Formula & System & Functional & Remark & Adsorption energy penalty vs. the clean surface (positive = weaker binding) [eV] \\
\hline
CH$_3$CH(CH$_3$)OH adsorbed on the (0001) face of ruthenium already covered with 1.9 cyclopentadienyl ligands per square nanometer & 1.59 nm² cell & optB88-vdW//rev-vdW-DF2 & the same calculation in rev-vdW-DF2 missed its lab check on clean surfaces; the clean surface's cell may differ in width & 0.16 \\
atomic I on Cp-precovered Ir(111) (1.9 Cp/nm²) & 1.61 nm² cell & r²SCAN+rVV10//rev-vdW-DF2 & the same calculation in rev-vdW-DF2 missed its lab check on clean surfaces; the layer has a lower arrangement that the search missed; the clean surface's cell may differ in width & 0.18 \\
H$_2$O on EtCp-precovered Rh(111) (1.9 EtCp/nm²) & 1.57 nm² cell & RPBE//rev-vdW-DF2 & the same calculation in rev-vdW-DF2 missed its lab check on clean surfaces; the clean surface's cell may differ in width; it binds differently on the clean surface & -0.02 \\
atomic H adsorbed on Al-terminated θ-CuAl2(001) precovered with 2.2 dmap per nm² & 1.83 nm² cell, dmap: 1-dimethylamino-2-propoxide & rev-vdW-DF2 & this method missed its lab check on clean surfaces; the surface itself rearranges; the clean surface's cell may differ in width & -0.21 \\
NbI$_5$/NbSi$_2$(10$\bar{1}$2) (Si termination, CH$_3$ precoverage 6.5 nm⁻²) & 1.53 nm² cell & rev-vdW-DF2 & this method missed its lab check on clean surfaces; the surface itself rearranges; includes a transfer of charge that depends on the cell, and is probably overstated; an adsorbed state may be short-lived; it may split as it lands; may include a further rebuilding of the surface; it binds differently on the clean surface & 2.38 \\
Mo(N(CH3)2)4 adsorbed on Mo(321) precovered with 5.4 Al per nm² & 1.67 nm² cell & RPBE//rev-vdW-DF2 & the same calculation in rev-vdW-DF2 missed its lab check on clean surfaces; an adsorbed state may be short-lived; the clean surface was searched harder than the layer & 1.32 \\
Si2Cl6 adsorbed on Co/Si-terminated CoSi(100) precovered with 6.8 Cl per nm² & 1.17 nm² cell & r²SCAN+rVV10//rev-vdW-DF2 & the same calculation in rev-vdW-DF2 missed its lab check on clean surfaces; an adsorbed state may be short-lived; the slab's lower magnetic state isn't used; it binds differently on the clean surface & 1.35 \\
SiH$_4$/Mo$_3$Si(110) (Si-terminated, Si precoverage 8.9 nm⁻²) & 1.35 nm² cell & optB88-vdW//rev-vdW-DF2 & the same calculation in rev-vdW-DF2 missed its lab check on clean surfaces; it binds differently on the clean surface & 0.91 \\
Ni(CH2CHCH2)2 adsorbed on Ni-terminated δ-Ni2Si(100) (axes b < a < c) precovered with 7.6 H per nm² & 1.05 nm² cell & RPBE//rev-vdW-DF2 & the same calculation in rev-vdW-DF2 missed its lab check on clean surfaces; it binds differently on the clean surface & 0.66 \\
Al(CH$_3$)$_2$ adsorbed on Al/Ni-terminated NiAl(110) precovered with 2.4 dmap per nm² & 1.64 nm² cell, dmap: 1-dimethylamino-2-propoxide & rev-vdW-DF2 & this method missed its lab check on clean surfaces; the layer rearranges into a higher form than its reference, and a lower one may exist; the layer has a lower arrangement that the search missed; the clean surface's cell may differ in width & 0.18 \\
TiCl4 adsorbed on Al-terminated γ-TiAl(110) precovered with 6.6 C2H5 per nm² & 1.37 nm² cell & r²SCAN+rVV10//rev-vdW-DF2 & the same calculation in rev-vdW-DF2 missed its lab check on clean surfaces; the surface itself rearranges; the energy of spin polarization is rev-vdW-DF2's; the program warned about an electronic state; an adsorbed state may be short-lived; may include a further rebuilding of the surface; the slab's lower magnetic state isn't used; it binds differently on the clean surface & 2.05 \\
Ni(tmeda)Cl2 adsorbed on Ni/Si-terminated NiSi(111) precovered with 5.2 Cl per nm² & 1.54 nm² cell, tmeda: tetramethylethylenediamine & optB88-vdW//rev-vdW-DF2 & the same calculation in rev-vdW-DF2 missed its lab check on clean surfaces; the layer rearranges into a higher form than its reference, and a lower one may exist; it may split as it lands; the search may have missed a lower arrangement of the layer; it binds differently on the clean surface & 0.94 \\
SiH$_3$N(CH$_3$)$_2$ on Si-terminated CoSi$_2$(111) pre-covered with 4.0 Cp nm⁻² & 1.49 nm² cell & RPBE//rev-vdW-DF2 & the same calculation in rev-vdW-DF2 missed its lab check on clean surfaces; an adsorbed state may be short-lived; the layer has a lower arrangement that the search missed; the clean surface's cell may differ in width; it binds differently on the clean surface & 0.21 \\
Al(CH3CH(CH2)CH3)3 adsorbed on Al/Sc-terminated Al3Sc(111) precovered with 6.9 Cl per nm² & 2.03 nm² cell & RPBE//rev-vdW-DF2 & the same calculation in rev-vdW-DF2 missed its lab check on clean surfaces; it binds differently on the clean surface & 0.49 \\
TaI$_5$ adsorbed on Si-terminated TaSi$_2$(10$\bar{1}$2) precovered with 7.9 Cl per nm² & 1.53 nm² cell & optB88-vdW//rev-vdW-DF2 & the same calculation in rev-vdW-DF2 missed its lab check on clean surfaces; the surface itself rearranges; the layer rearranges into a lower form than its reference; an adsorbed state may be short-lived; may include a further rebuilding of the surface; the clean surface was searched harder than the layer; it binds differently on the clean surface & 1.81 \\